Crystal & System & Functional & Remark & Result \\
\hline
amorphous TiO2 with 4.1 OH per 100 Å² of surface & reaction OH* + EtOH → OEt* + H2O (EtOH = ethanol), 1.46 nm² cell, gas at 10 Pa & transition-state theory on ωB97M-V//r²SCAN+rVV10 & r2SCAN+rVV10 missed its lab check on sticking probabilities; a lower path may exist; one patch of a glass that a learned potential made; the saddle may be that of another motion & log10(net TOF / s⁻¹) at 150 °C, without competing reactions 1.3; log10(net TOF / s⁻¹) at 250 °C, without competing reactions 1.9; log10(net TOF / s⁻¹) at 350 °C, without competing reactions 2.2; log10(net TOF / s⁻¹) at 450 °C, without competing reactions 2.3 \\
oxidation of the Si–H bond in the silicon cluster model Si(SiH3)2F–H by aqueous H2O2 & 3 further explicit waters, etchant at 1 mol/L, multistep oxidation & DLPNO-CCSD(T)/CBS//B3LYP-D4 plus ωB97M-V/SMD solvation & this method missed its lab check; in ωB97M-V/SMD it lies below a neighboring minimum, so is no barrier from that side & Gibbs energy of activation for TS1 measured from the separated reactants (Si-O formation and H transfer, 25 °C) 50.4 kJ/mol \\
gaseous Al(NMe2) & name: (dimethylamido)aluminium & binary-encounter-Bethe (BEB) theory on Hartree-Fock orbitals with an ωB97M-V threshold & not checked against measurements & electron-impact TICS at 10 eV 0.687 Å²; electron-impact TICS at 12 eV 1.62 Å²; electron-impact TICS at 15 eV 2.92 Å²; electron-impact TICS at 20 eV 5.35 Å²; electron-impact TICS at 30 eV 8.62 Å²; electron-impact TICS at 50 eV 11.0 Å² \\
La-substituted wurtzite Al0.75Sc0.25N (8.33% cation-site substitution) & stress-free, one quasi-random Al32Sc12La4N48 cell & hybrid DFT (HSE06) & - & √(C_33^D/ρ) 8.44 km/s \\
HfO2 with the monoclinic P21/c structure, Mg acceptors on 3.12% of the cation sublattice, O-site vacancies (1.56%) providing charge compensation & clamped to the polar phase's (001) plane at +2% biaxial strain, in its own lowest orientation, one quasi-random Hf31MgO63 cell & DFT (r2SCAN) & not checked against measurements & mean static relative permittivity at constant strain 17.4; clamped static ε_⊥ with the long axis and the twofold axis in-plane 19.5; ε_∞ (mean) 4.47; smallest principal component of the clamped static dielectric tensor 14.7; middle eigenvalue of the static dielectric tensor at fixed strain 17.8; highest principal static relative permittivity at constant strain 19.6 \\
amorphous SiO2 with 4.1 OH per nm² & tetrakis(dimethylamido)hafnium adsorbed on a full inhibitor layer of trimethoxy(phenyl)silane (bound by SiPh(OMe)3 + H* → SiC8H11O2* + CH4O; 2.1 per nm²), 1.45 nm² cell, gas at 10 Pa & transition-state theory on optB88-vdW//r²SCAN+rVV10 & not checked against measurements; one patch of a glass that a learned potential made; the slab has a lower form; with estimated vibrations & log₁₀ of the equilibrium fractional surface coverage of the undissociated molecule at 250 °C, reactions excluded -5.1 \\
anatase TiO2 with 2 In for Ti and 2 Sb for Ti in 8 formula units & lowest arrangement found, stress-free, space group P2221, the ideal anatase cell's axes a ≤ b & PBEsol on r²SCAN+rVV10 geometries & not checked against measurements & mean Z*_aa(Sb) 5.83 e; average Z*_bb(Sb) 5.83 e; avg. Sb Born effective charge (BEC, cc component) 4.84 e; mean Z*_aa(O) -2.53 e; average Z*_bb(O) -2.53 e; avg. O Born effective charge (BEC, cc component) -2.36 e \\
F on O's site in amorphous InGaZnO4 of low density (4.75 g/cm³) & at an O site originally bonded to Zn at 2.06 Å, In at 2.07 Å, In at 2.09 Å & HISS & a learned potential made the glass; not checked against measurements; one site in one model & E_c − ε(1+/1−) 0.29 eV \\
4H-SiC & C-site Nb, 4H polytype, quasi-cubic (k) C site, charge +1, Nb relaxed off the site & DFT (PBEsol) & from a small supercell, whose images affect the defect strongly & shortest Nb–C distance among the neighbors of Nb and of its initial site 2.27 Å; longitudinal spring constant between niobium and its nearest carbon atom among the neighbors of its relaxed and initial positions 8.8 eV/Å²; interatomic distance from Nb to each of its 3 nearest Si among the neighbours of Nb and of its original site 2.31 Å; Nb–Si bond-stretching force constant k (3 closest Si among the neighbours of Nb and of its original site) 15.1 eV/Å²; d(Nb–Si) for the 4th closest Si atom among the neighbours of Nb and of its initial site 2.66 Å; Nb–Si bond-stretching force constant (4th closest Si atom among the neighbours of Nb and of its original site) 4.8 eV/Å² \\
Ir_5 cluster supported on a MoSe2 monolayer & lowest form found, unreacted with the surface & rev-vdW-DF2 & the same calculation in r2SCAN+rVV10 missed its lab check; rests on an intact structure that is metastable against reacting with the surface & per-atom dissociation energy of the supported cluster into isolated adatoms 1.63 eV; detachment energy of one atom to an isolated adatom 2.77 eV; fragmentation energy into adsorbed clusters of 3 and 2 atoms 4.13 eV \\
Mo (110), bare & reaction [C5H7O2]* + Mo(NMe2)4 → NMe2* + [C5H7O2]Mo(NMe2)3* (Mo(NMe2)4 = tetrakis(dimethylamido)molybdenum) at a full inhibitor layer of acetylacetone (enol) (bound by Hacac → C5H7O2* + ½ H2; 3.3 per nm²), less one molecule per cell,, 1.54 nm² cell, gas at 10 Pa & transition-state theory on r²SCAN+rVV10 & not checked against measurements; an unconfirmed saddle; the reference layer relaxed to a lower form; with estimated vibrations & log10 of the forward prefactor in s⁻¹ at 250 °C, with the adsorbed state as the initial state 9.4; decadic logarithm of the rate coefficient in s⁻¹ for reaction out of the adsorbed state at 250 °C -19.8 \\
a shorted capacitor of tetragonal (P4mm) BaTiO3 (001) between Ir-ended IrAl(001) electrodes & 16 cation planes thick, ending in TiO2 below and BaO above, CsCl-type IrAl strained to fit the film, abrupt single-domain model, polarized toward the top interface, at the interface that the polarization points toward & r²SCAN+rVV10 & not checked against measurements; the electrode is strained by up to 6.2% & surface density of contacts between the film's Ba and the electrode's Ir 31.8 per nm²; minimum Ba(film)–Ir(electrode) interatomic distance d_min 3.19 Å; mean separation of film Ba and electrode Ir atoms in contact across the interface 4.01 Å \\
monatomic molybdenum adsorbed on the Si-terminated (112) facet of tetragonal-phase MoSi2 after adsorption of 12.1 fluorine atoms per square nanometer & 1.24 nm² cell & optB88-vdW//rev-vdW-DF2 & the same calculation in rev-vdW-DF2 missed its lab check on clean surfaces; the surface itself rearranges; an adsorbed atom has sunk below the surface; may include a further rebuilding of the surface & formation energy with solid elemental Mo as reference 1.07 eV; shift in adsorption energy vs. the clean surface (positive if weaker) 0.36 eV \\
amorphous W54Si36N10 & melt-quenched, atoms at rest & LDA + Kubo-Greenwood on PBEsol geometries & the same calculation in r2SCAN missed its lab check on glasses; a learned potential made the glass & residual dc resistivity 192 uOhm cm \\
AlWB MAB phase & r2SCAN structure, axes c < a < b & hybrid DFT (HSE06) & - & ballistic-limit conductance per cross-sectional area, current crossing the (001) plane 0.300 ×10¹⁵ S/m²; ballistic-limit conductance per cross-sectional area, current crossing the (100) plane 0.426 ×10¹⁵ S/m²; ballistic-limit conductance per cross-sectional area, current crossing the (010) plane 0.172 ×10¹⁵ S/m²; ballistic-limit conductance per cross-sectional area, current crossing the (110) plane 0.417 ×10¹⁵ S/m²; ballistic-limit conductance per cross-sectional area, current crossing the (101) plane 0.362 ×10¹⁵ S/m²; ballistic-limit conductance per cross-sectional area, current crossing the (011) plane 0.295 ×10¹⁵ S/m² \\
gas-phase dissociative ionization e⁻ + MoCpCl(CO) → MoCl(CO)⁺ + Cp + 2 e⁻ & - & ωB97M-V//ωB97X-D3(BJ) & not checked against measurements & thermochemical onset at 0 K 11.69 eV \\
P_Al at the Al3Sc(111)//Ti(0001) CSL interface & one solute atom per 0.87 nm², matched at 1:4 surface cells, rotated by 0°, Ti strained by -1.6% and -1.6% & RPBE & the same calculation in r2SCAN missed its lab check; an idealized interface, with no sites tried inside the Ti; a lower structure may exist; a lower, rearranged form isn't counted; the conductor would break within itself first & Rice-Wang ΔW_sep per solute, solute retained on the cleaved Al3Sc surface (< 0 embrittling) -0.22 eV \\
(2×1)-reconstructed Si(100) carrying one Cl on every dimer atom & etch step Cl2(g) → Cl (held as an anion, near the surface but with no covalent bond to it) + Cl (on the site's own Si and its neighbour Si), with the surface's Si-Si (the named bond) parted (the first reaction of Cl2 near the Si-Si dimer bond of (*Ge)2(*SiCl)SiCl; Ge in place of two of the site's Si neighbours), 1.18 nm² cell & rev-vdW-DF2//r²SCAN+rVV10 & r2SCAN+rVV10 missed its lab check on barriers; another bond may react more easily & activation energy from the adsorbed state 0.55 eV; transition state energy with respect to the separated reactants 0.39 eV; E_a,rev 0.56 eV; overall barrier (largest rise from any state to a later one) 0.55 eV \\
amorphous GaZnO_x (Ga/Zn = 1/5) & H atom (neighbours Ga at 1.70 Å (which has 3 O), Ga at 1.73 Å (3 O); nearest O at 2.65 and 2.68 Å) at an O vacancy holding one H (charge 0; as H on metal; the missing O was bonded to 2 Ga and 1 Zn; nearest metals Ga at 1.9 Å, Ga at 2.0 Å, Ga at 2.5 Å, Zn at 2.5 Å and Zn at 3.1 Å) & HSE06 on r²SCAN geometries & a learned potential made the glass; this form is never the stable one in HSE06 & N_s↑ − N_s↓ in the atom's PAW sphere 0.005 electrons \\
tetragonal (P42/nmc) ZrO2 with Y on 12.5% of the cation sites and compensating vacancies on 3.12% of the O sites & clamped to the polar phase's (111) plane at 0% biaxial strain, in its own lowest orientation, one quasi-random Zr28Y4O62 cell & DFT (LDA) & not checked against measurements & ε_∞ (mean) 5.38 \\
bixbyite In2O3 & In-site Sn complexed with an In vacancy, charge -1, spin 1/2, on the In site with 6 O at a mean 2.18 Å and the In site with 6 O at a mean 2.19 Å, about C1 symmetry, nucleus: Sn with 6 O at 1.99 to 2.15 Å, part of the defect, 5.36 Å from the atom with the most spin & PBEsol on HSE06 geometries & this charge is never the stable one; the isotropic part lacks core polarization & isotropic ¹¹⁹Sn hyperfine coupling constant A_iso 3.95 MHz; axial component b of the tin-119 hyperfine tensor (A∥ = A_iso + 2b) -0.20 MHz \\
gas-phase dissociative electron attachment e⁻ + Se(SiMe3)F → SeF + SiMe3⁻ & - & r²SCAN-D4//ωB97X-D3(BJ) & not checked against measurements & thermochemical onset at 0 K 2.57 eV \\
the gas-phase reaction W(OH)6 → W(OH)5 + OH & - & ωB97M-V//PBE0-D3(BJ) & not checked against measurements & reaction enthalpy for bond cleavage at 298 K 309.0 kJ/mol; reaction Gibbs free energy at 298 K and 1 bar 258 kJ/mol; reaction Gibbs free energy at 500 K and 1 bar 224 kJ/mol; reaction Gibbs free energy at 700 K and 1 bar 191 kJ/mol \\
gaseous Co(CO)3⁻ & singlet, anion of: tricarbonylcobalt & B2GP-PLYP-D3(BJ)//ωB97X-D3(BJ) & - & electronic energy of the triplet state with respect to the singlet state 3.67 eV \\